Calculated properties

At the r²SCAN+SOC + Boltzmann transport level, yuanjiangite (SnAu) (remark: the same calculation in r2SCAN missed its lab check) shows a phonon-limited resistivity at 373 K (along a) of 14.8 μΩ cm, a phonon-limited resistivity at 373 K (along c) of 20.5 μΩ cm and a phonon-limited resistivity at 373 K (averaged over directions) of 16.3 μΩ cm.
According to r²SCAN+SOC + Boltzmann transport, L10 CdPd (remark: the same calculation in r2SCAN missed its lab check) has a phonon-limited resistivity at 373 K (along a) of 5.61 μΩ cm, a phonon-limited resistivity at 373 K (along c) of 2.87 μΩ cm and a phonon-limited resistivity at 373 K (averaged over directions) of 4.26 μΩ cm.